{"formula": "amorphous In-Ga oxide (In:Ga = 1:5)", "case": "O atom (bonded to 3 Ga; 2.92 Å from the defect) at an O vacancy holding one H (charge +1; as H on metal; the missing O was bonded to 1 In and 2 Ga; nearest metals Ga at 1.7 Å, In at 2.2 Å, Ga at 2.8 Å, Ga at 3.0 Å and Ga at 3.3 Å)", "xc": "LAK on r2SCAN geometries", "remark": "such values missed their lab check; a learned potential made the glass; includes a lasting rearrangement of the glass", "¹⁷O C_Q [MHz]": 4.63}
{"formula": "AlInP₂", "sg": "P-4m2", "case": "chromium substituting for aluminum (CrAl)", "xc": "r2SCAN", "shortest Cr–P separation, defect charge +1 [Å]": 2.32, "off-center distance of the Cr dopant, charge state +1 [Å]": 0.01, "shortest Cr–P separation, defect charge 0 [Å]": 2.37, "off-center distance of the Cr dopant, charge state 0 [Å]": 0.13, "shortest Cr–P separation, defect charge -1 [Å]": 2.42, "off-center distance of the Cr dopant, charge state -1 [Å]": 0.02}
{"formula": "the reaction CH3CH2OH* → CH3CHOH* + H* on Rh(111) precovered with 3.0 PF3 per nm²", "case": "1.01 nm² cell", "xc": "harmonic transition-state theory on rev-vdW-DF2", "remark": "this method missed its lab check on clean surfaces' barriers; any barrier to entering the layer is left out", "decadic logarithm of the reactive sticking coefficient at 300 °C in the absence of blocking by the layer": -1.2}
{"formula": "alpha-aluminium oxide", "sg": "R-3c", "case": "arsenic substituting for oxygen (AsO), total magnetic moment 0 μB for q = +3 and 1 μB for q = +2, metastable configuration at q = +2", "xc": "DD-r2SCAN + one-dimensional multiphonon theory with HSE06 coupling", "remark": "it has rearranged away from the named sites; one charge is never the lowest (negative U); from an extrapolated curve; other routes probably dominate; depends on where the coupling is taken; such values missed their lab check badly, and real capture can be far faster", "σn (direct multiphonon, 300 K, q = +3) [cm²]": 1.3e-23}
{"formula": "gaseous WO(GeH2Cl)Cl3", "xc": "ωB97X-D3(BJ)", "magnitude of the dipole moment [D]": 1.52}
{"formula": "wurtzite GaN with Ca on 18.8% of the cation sites and compensating vacancies on 6.25% of the N sites", "case": "stress-free, one quasi-random Ga39Ca9N45 cell, single domain", "xc": "r2SCAN", "remark": "not checked against measurements", "second-order elastic constant C11 [GPa]": 232, "second-order elastic constant C12 [GPa]": 102, "second-order elastic constant C13 [GPa]": 82, "second-order elastic constant C33 [GPa]": 238, "second-order elastic constant C44 [GPa]": 64}
{"formula": "reactant complex of the gas-phase reaction MoH2Cp2 + Si(NH2)(OSiH3)3 → MoH2(NH2)Cp + Si(OSiH3)3(cyclo[CHCHCHCHCH])", "case": "singlet; second reactant: a molecular model of an amino group on oxide; surface modeled: silicon oxynitride", "xc": "ωB97X-D3(BJ)", "d(Si–C) for the bond formed by the reaction [Å]": 3.86, "MBO(Si–C) for the bond formed during the reaction": 0.00}
{"formula": "non-crystalline SiO₂ carrying 4.1 Si-CH₃ terminations per nm² of surface", "case": "adsorbed atomic F, surface coverage 0.69 nm⁻²", "xc": "r2SCAN on r2SCAN+rVV10 geometries", "remark": "one small patch, and a learned potential made the glass; at best metastable, as a reacted form is lower", "adsorbate-induced VL shift vs. the surface before adsorption [eV]": 0.07}
{"formula": "CaF2", "sg": "Fm-3m", "case": "O on F's site next to Y on Ca's site, in its lowest form at each charge", "xc": "r2SCAN", "remark": "not checked against measurements", "Ω_rel at q = 0 [Å^3]": 0.7, "biaxial strain coefficient of the formation energy, (001) plane, tensile strain positive, charge state q = 0 [meV/%]": -5, "dE_f/dε (uniaxial stress ∥ [110], tensile ε > 0, q = 0) [meV/%]": -1}
{"formula": "monoclinic hafnium dioxide", "sg": "P2₁/c", "case": "barium–fluorine defect pair (BaHf–FO), 3-coordinate O site, mean O–Hf bond length 2.08 Å, spin-only moments 0 μB (charge +1) and 1 μB (charge 0)", "xc": "HSE06", "remark": "one charge is never the lowest (negative U); from an extrapolated curve; such values missed their lab check", "relaxation energy in charge state +1, from the equilibrium geometry of charge state 0 [eV]": 2.50, "Huang–Rhys factor S for relaxation in charge state +1 from the geometry of charge state 0": 53}
{"formula": "O vacancy near the SiO₂/Si₀.₇₅Ge₀.₂₅(110) interface, Si₀.₇₅Ge₀.₂₅ coherently strained to Si", "case": "5.1 Å from interface 1 in a-SiO₂, coordinated by 2 Si", "xc": "HSE06", "remark": "one site in one model; its rebonding leaves an atom further out short of a bond; the defect moves or rebonds away from this site", "net spin moment, q = +2 [μB]": 0.00, "closest Si–Si distance across the vacancy at charge +2 [Å]": 3.03}
{"formula": "gaseous AlH(NMe2)", "case": "name: (dimethylamido)hydridoaluminium", "xc": "binary-encounter-Bethe (BEB) theory on G0W0 levels//ωB97X-D3(BJ)", "remark": "not checked against measurements", "total electron impact ionisation cross-section at 8 eV [Å²]": 0.0223, "total electron impact ionisation cross-section at 10 eV [Å²]": 0.614, "total electron impact ionisation cross-section at 12 eV [Å²]": 1.33, "total electron impact ionisation cross-section at 15 eV [Å²]": 2.78, "total electron impact ionisation cross-section at 20 eV [Å²]": 5.66, "total electron impact ionisation cross-section at 30 eV [Å²]": 9.47}
{"formula": "Co diffusion along the coincidence interface of Ru(0001) with Si-terminated 3C-SiC(111)", "case": "matched at 4:3 surface cells, rotated by 30°, SiC strained by 1.4% and 1.4%", "xc": "RPBE", "remark": "the same calculation in r2SCAN missed its lab check; an idealized interface", "vacancy-mediated migration barrier of substitutional Co on Ru sites along [2-1-10], as an Co–vacancy pair [eV]": 1.56, "vacancy-mediated migration barrier of substitutional Co on Ru sites along [01-10], as an Co–vacancy pair [eV]": 1.56, "migration activation energy Em of interstitial(cy) Co parallel to [2-1-10] [eV]": 1.00, "migration activation energy Em of interstitial(cy) Co parallel to [01-10] [eV]": 1.00}
{"formula": "B interstitial diffusion within the plane of the Σ5 (310)[001] symmetric tilt GB in CsCl-type RhAl", "xc": "r2SCAN", "remark": "not checked against measurements", "migration energy along [001] [eV]": 0.95, "migration energy along [1-30] [eV]": 3.28, "lowest-direction migration energy relative to bulk [eV]": 0.31, "migration barrier in the easiest direction minus the bulk's, plus the segregation energy [eV]": -4.24}
{"formula": "fluorinated anatase TiO2(101), with 10.3 F per nm²", "case": "reaction Ti* + 4 F* + 3 HNMe2(g) → Ti vacancy + TiF(NMe2)3(g) + 3 HF(g) at a top Ti atom (originally bonded to 4 O and 2 F), 1.16 nm² cell", "xc": "HSE06-D3(BJ)//r2SCAN+rVV10", "remark": "r2SCAN+rVV10 missed its lab check on which materials etch", "overall energy of reaction per atom etched [eV]": 6.29}
{"formula": "amorphous In-Ga-Zn oxide (In:Ga:Zn = 5:1:6)", "case": "Zn atom (neighbours O at 1.94, 1.98 and 2.03 Å; H at 1.74 Å; nearest metal Zn at 3.01 Å; 1.74 Å from the defect) at an O vacancy holding one H (charge +1; as H on metal; the missing O was bonded to 4 Zn; nearest metals Zn at 1.9 Å, Zn at 1.9 Å, Zn at 1.9 Å, Zn at 2.2 Å and Ga at 3.4 Å)", "xc": "r2SCAN", "remark": "such values missed their lab check; a learned potential made the glass", "⁶⁷Zn quadrupole coupling constant (C_Q) [MHz]": -12.6, "η (EFG)": 0.42}
{"formula": "gas-phase dissociative ionization e⁻ + Hdmamp → CH3C(CH2)(CH3)OH + NMe2⁺ (rearranged) + 2 e⁻", "case": "parent molecule: 1-dimethylamino-2-methyl-2-propanol", "xc": "ωB97M-V//ωB97X-D3(BJ)", "reaction threshold energy from thermochemistry at 0 K [eV]": 9.13}
{"formula": "bare GaN (10-10) substrate", "case": "surface N atom (bonded to 3 Ga, and to Mo of the adsorbate; 0.1 Å above the adsorbate-free surface's top heavy atom) beside intact adsorbed MoF6, surface coverage 1.01 nm⁻²", "xc": "r2SCAN ΔSCF on r2SCAN+rVV10 geometries", "remark": "its lab check passed, but had no case like this; less sure, as electrons probably drifted into a level that the hole pulls down", "BE(N 1s) relative to E_vac of the surface prior to adsorption (single-line experimental calibration) [eV]": 402.71, "XPS chemical shift of N 1s from the substrate component [eV]": 0.92, "final-state term of ΔEB(N 1s) relative to the substrate peak [eV]": -0.01}
{"formula": "single Si adatom on the W(211) surface", "xc": "r2SCAN+rVV10", "remark": "not checked against measurements; the program warned about an electronic state; the slab's magnetism may be an artefact", "Eb of the adatom relative to the free atom (negative = bound) [eV]": -6.511}
{"formula": "free-standing (210) slab of antipolar orthorhombic (Pbca) Hf₀.₅Zr₀.₅O₂ with 8 cation layers", "case": "10.0 x 5.2 x 5.1 Å reference cell for hkl, interleaved Hf and Zr planes, top and bottom surfaces each with 6 H₂O adsorbed per 73 Å² cell", "xc": "r2SCAN+rVV10", "remark": "not checked against measurements; sensitive to the arrangement of H", "average bond length of OH bonded to 3 cations on the surface with the lower vacuum level [Å]": 2.26, "average Bader charge of OH bridging 3 cations on the termination with the lower vacuum level [e]": -0.69, "mean bond distance of H₂O attached to 1 cation on the side with the lower vacuum level [Å]": 2.20, "average Bader charge of H₂O bonded to 1 cation on the surface with the lower vacuum level [e]": -0.01}
{"formula": "amorphous gallium zinc oxide (Ga:Zn = 1:5 in atomic ratio) with interstitial hydrogen", "case": "150-atom supercell, sample 2, EF at the CBM, referenced to ½H₂", "xc": "HSE06 (relaxed in HSE06)", "remark": "a learned potential made the glass; not checked against measurements", "formation energy at the most stable site in charge state +1 [eV]": -1.22}
{"formula": "hydroxylated m-ZrO₂(-111) slab with 4.5 bridge-bonded OH per nm² of surface", "case": "surface Zr atom (bonded to 6 O, and to N of the adsorbate; 1.2 Å below the adsorbate-free surface's top heavy atom) beside the adsorbed product of the step O-Zr(C5H5)(NMe2)2* + O3 → O-Zr(C5H5)(NMe2)(NMeCH2-OOOH)* (earlier: ZrCp(NMe2)3 binds at O-H and loses NMe2 as HNMe2), surface coverage 0.75 nm⁻²", "xc": "r2SCAN on r2SCAN+rVV10 geometries", "remark": "the product may have lower forms", "ground-state partial charge on Zr from Bader analysis [e]": 2.65, "Q_Bader of Zr (final state, incl. core-hole charge) [e]": 2.67}
{"formula": "Ti2AlN", "sg": "P63/mmc", "case": "Rh on N's site", "xc": "RPBE on r2SCAN geometries", "remark": "not checked against measurements", "E_sol(Rh) vs. bulk Rh and N₂ [eV]": 6.38}
{"formula": "dinickel silicide", "sg": "Pnma", "case": "platinum at an interstitial site (Ptᵢ)", "xc": "RPBE on r2SCAN geometries", "remark": "not checked against measurements; it pushes an atom of Ni off its site", "E_sol(Pt) vs. bulk Pt [eV]": 2.64}
{"formula": "the reaction Mo(Cp)* → Mo* + (Cp)* on Si-terminated Mo5Si3(110)", "xc": "harmonic transition-state theory on optB88-vdW//rev-vdW-DF2", "remark": "the same calculation in rev-vdW-DF2 missed its lab check on barriers; the saddle has no imaginary mode on a rigid slab; a much lower path may exist", "log10(k1/s⁻¹), forward step, T = 200 °C": -19.4, "log10(k1/s⁻¹), forward step, T = 300 °C": -14.0, "log10(k1/s⁻¹), forward step, T = 400 °C": -10.1, "log10 of the backward rate constant in site⁻¹ s⁻¹ at 300 °C and unit coverages": 8.7}
{"formula": "non-crystalline GeO₂", "case": "one NH3 molecule, at the minimum-energy site of one simulation cell, centre 2.45 Å from the closest atom of the guest-free glass, closest contact H···O = 1.96 Å", "xc": "r2SCAN on r2SCAN+rVV10 geometries", "remark": "not checked against measurements; a learned potential made the glass", "gas insertion energy E_ins (w.r.t. the free gas, negative for binding) [eV]": -1.14}
{"formula": "H₂F₃⁻-induced splitting of Si(OSiH₃)₂(OH)-OH (SiO₂ model cluster) at its Si–O bond under aqueous conditions", "case": "associative attack at 1 molar etchant, with 3 more water molecules included explicitly", "xc": "ωB97M-V/SMD//B3LYP-D4", "remark": "this method missed its lab check", "gas-phase electronic contribution to the activation free energy at 25 °C [kJ/mol]": -89.8, "solvation contribution to the Gibbs free energy of activation (implicit solvent, 25 °C) [kJ/mol]": 62.7, "ΔZPVE term in ΔG‡ (25 °C) [kJ/mol]": 13.6, "thermal enthalpy contribution to the Gibbs free energy of activation at 25 °C [kJ/mol]": -1.5, "entropic contribution (−TΔS‡) to the Gibbs free energy of activation at 25 °C [kJ/mol]": 61.3}
{"formula": "titanium(IV) carbide", "sg": "Fm-3m", "case": "Fe impurity, element-rich limits at μi = μi(pure element) or where a vacancy formation energy reaches zero, other compounds neglected", "xc": "optB86b-vdW on r2SCAN geometries", "remark": "not checked against measurements", "activation energy for interstitial diffusion at equilibrium under Ti-rich conditions, referenced to the most stable site [eV]": 4.02, "activation energy for interstitial diffusion at equilibrium under C-rich conditions, referenced to the most stable site [eV]": 4.88}
{"formula": "single Al adatom on 1.5% biaxially tensile-strained Mo(110)", "xc": "RPBE", "remark": "the same calculation in r2SCAN+rVV10 missed its lab check on metal adatoms", "Eb of the adatom relative to the free atom (negative = bound) [eV]": -3.577}
{"formula": "amorphous Ga₂O₃ (a-Ga₂O₃)", "case": "Ga atom (bonded to 4 O; 3.28 Å from the defect) at an O vacancy holding one H (charge -1; as H on metal; the missing O was bonded to 3 Ga; nearest metals Ga at 1.5 Å, Ga at 1.8 Å, Ga at 2.2 Å, Ga at 3.3 Å and Ga at 3.4 Å)", "xc": "r2SCAN", "remark": "such values missed their lab check; a learned potential made the glass; metals trap two of the electrons", "⁷¹Ga NMR quadrupolar coupling parameter C_Q [MHz]": -25.2, "η (EFG)": 0.29}
{"formula": "ferroelectric LiNbO3", "sg": "R3c", "case": "vanadium (V, which isn't a vacancy) on Nb's site, in the growth that favours it most, with chemical potentials relative to the elements of -6.32 eV for V and -7.45 eV for Nb", "xc": "r2SCAN with HSE06 band edges", "remark": "not checked against measurements", "energy of formation for net charge -3 with the electron chemical potential at the VBM [eV]": 12.23, "formation energy with the Fermi level at midgap [eV]": 0.56}
{"formula": "zinc-blende boron nitride", "case": "oxygen–vacancy defect pair (ON–VB), charge 0, spin 1, about C3v symmetry, nucleus: B with 4 N at 1.51 to 1.58 Å, 1.51 Å from the atom with the most spin, mean of 3 alike", "xc": "HSE06", "remark": "in a test radical the isotropic part was over 25% off the all-electron value", "a_iso(¹¹B) [MHz]": -8.41, "dipolar hyperfine coupling T of ¹¹B (A∥ = a_iso + 2T) [MHz]": 1.14}